rhombohedral Zn<sub>3</sub>Cr<sub>3</sub>O<sub>8</sub> in R-3m, no. 166 was studied in r2SCAN+U, where its bulk modulus equals 192 GPa.
Within r2SCAN+rVV10, trigonal Ta<sub>2</sub>N (ditantalum nitride) in P-31m, no. 162 is found to have a bulk modulus of 308 GPa. Experimentally, Ta2N (phase not stated) has a bulk modulus of 360 GPa.